Task: estimate the harmonic transition-state theory on optB88-vdW//rev-vdW-DF2 result for N2H4* → 2 NH2* on Cp-precovered Mo(110) (2.3 Cp/nm²) (periodic surface cell of 1.75 square nanometres) (remark: the same calculation in rev-vdW-DF2 missed its lab check on clean surfaces' barriers; any barrier to entering the layer is left out).
Answer: log10 γ (reaction probability per gas-phase collision with the surface, no blocking by the layer, 300 °C) 0.0

Q: What does harmonic transition-state theory on rev-vdW-DF2 give for the reaction Si3H8* → SiH3SiH2* + SiH3* on Si-terminated tetragonal MoSi2(112) precovered with 16.9 Si per nm² (periodic surface cell of 1.24 square nanometres) (remark: this method missed its lab check on clean surfaces' barriers; the layer has a lower arrangement that the search missed; the surface itself rearranges; counts from the reactant's rearranged layer)?
A: The common logarithm of the reaction probability per molecule striking the surface from the gas at 300 °C is -5.4.

Task: estimate the harmonic transition-state theory on optB88-vdW//rev-vdW-DF2 result for the reaction NH3* → NH2* + H* on Ru(0001) precovered with 2.0 tmm per nm² (1.02 nm² cell, tmm: trimethylenemethane) (remark: the same calculation in rev-vdW-DF2 missed its lab check on clean surfaces' barriers; any barrier to entering the layer is left out).
Answer: log10 γ (reaction probability per gas-phase collision with the surface, no blocking by the layer, 300 °C) -4.7

Task: estimate the harmonic transition-state theory on r²SCAN+rVV10//rev-vdW-DF2 result for the reaction Rh(acac)(cod)* → Rh(CH3C(O)CHC(CH2)O)(cod)* + H* on Rh(111) precovered with 10.2 H per nm² (1.57 nm² cell, acac: acetylacetonate, cod: 1,5-cyclooctadiene) (remark: the same calculation in rev-vdW-DF2 missed its lab check on clean surfaces' barriers; any barrier to entering the layer is left out; the slab's lower magnetic state isn't used; may be too fast, as any rise to the separated fragments isn't counted).
Answer: log10 γ (reaction probability per gas-phase collision with the surface, no blocking by the layer, 300 °C) 0.0